Simulation summary

| Compound | Symmetry | Case | Functional | Remark | Result |
|---|---|---|---|---|---|
| NaAg4Cl5 | I4/mmm | - | PBEsol | - | bulk modulus K 49 GPa |
| ZnNbPt2 | P4/mmm | on the lattice of MgNbPt2 | LDA | - | softest optical mode frequency at q = 0 (negative if unstable) 83.29 cm⁻¹ |
| NaLiScMnSe4 | P2/m | - | HSE06 | - | ΔHf -1.34 eV atom⁻¹ |
| Cd3Hg2S5 | R3m | - | PET-OMAD-S+D3(BJ) (machine-learned potential) | - | ΔHf -0.49 eV atom⁻¹ |
| Mg2ZrN2 | P-3m1 | -3% uniaxial strain along [0001] | HSE06 | - | near-Fermi-level density of states (DOS, window half-width ≈ 0.2 eV) 0.162 states/eV per atom; elastic strain energy 9.459 meV/atom; uniaxial stress (+ tensile, − compressive) -7.494 GPa |
| HgSiSe | Pmn2_1 | - | HSE06 | doubtful: it relaxed to a cell whose proportions differ from the given one's by over 8% | mean atomic volume 26.5 Å³ per atom |
| Sr6S5Se | C2/m | - | TASK | - | direction-averaged hole mass mh (harmonic mean) 0.632 m_e |
| ordered GaP0.2Sb0.8 | R3m | - | PET-OMAD-S (machine-learned potential) | - | shear modulus (VRH average) 27.43 GPa; isotropic Young's modulus in the Voigt–Reuss–Hill (VRH) scheme 70.03 GPa; elastic tensor component C11 93.00 GPa; elastic tensor component C12 33.78 GPa; elastic tensor component C13 27.90 GPa; elastic tensor component C33 104.6 GPa |